Simulation summary

CuSnTe2 (R-3m, rhombohedral) by DFT-PBEsol => second-order elastic constant C13 52.54 GPa, second-order elastic constant C33 98.99 GPa, second-order elastic constant C44 34.63 GPa, direction-averaged Drude plasma frequency 5.383 eV, free-carrier plasma energy in the ab plane 5.240 eV, intraband plasma energy for polarisation parallel to the c axis 5.659 eV
Hf4TiS6Se4 (P3m1), +0.5% uniaxial strain along [1-100] by r2SCAN+D3(BJ) (remark: without LO-TO splitting) => highest optical phonon frequency at Γ 330 cm-1
W2Mo2Te5Se3 (Pm, monoclinic) by SOGGA (remark: doubtful: it includes the strain energy of another functional's geometry) => formation enthalpy -0.3 eV/atom
Ba3In2Zn (P4/mmm, tetragonal) by DFT-PBEsol (remark: doubtful) => average DOS within approximately ±0.2 eV of the Fermi level 0.825 states/eV per atom